Simulation summary

| compound | system | theory | result |
|---|---|---|---|
| 3R-NbS2 | - | GFN1-xTB (tight binding) | DOS near EF (about ±0.2 eV) 1.405 states/eV per atom; mean Fermi speed 1.154 10⁵ m/s |
| 1T-PdTe2 | -3% isotropic strain within the (0001) plane | r²SCAN | DOS near EF (about ±0.2 eV) 0.476 states/eV per atom; E(ε) − E(0) 18.36 meV/atom; avg. in-plane stress (+ = tension) -3.984 GPa |